Computed values

Q: What does MGGAC give for O$_{4}$SbY in I4$_{1}$/amd?
A: The hole mass (harmonic mean over directions) is 1.823 m_e.